- Pb2ZrTiO6 [P4/mmm]: TASK median optical transition energy 7.196 eV
- hexagonal SrCuSn [P6_3/mmc]: HSEsol (remark: without LO-TO splitting) highest phonon wavenumber at q = 0 (without LO–TO splitting) 202 cm⁻¹